{"compound": "orthorhombic Al₈CoIr₂NiRh₂", "space_group": "Imm2", "method": "vdW-DF3-opt2", "remark": "doubtful: it includes the strain energy of another functional's geometry", "energy of mixing from IrCoRhAl4 and IrNiRhAl4 in the Amm2 structure [meV/atom]": 0.834}